Computed values

## ZrSiC2 (R3m), Nb substituting for Zr, 1 in 7
MACE-MPA-0 (machine-learned potential) results
substitution energy: -0.7 eV

## NbWS3Te (P3m1), tantalum-on-niobium substitution, 1 in 4
rev-vdW-DF2 results
remark: doubtful: it includes the strain energy of another functional's geometry
substitution energy: 0.1 eV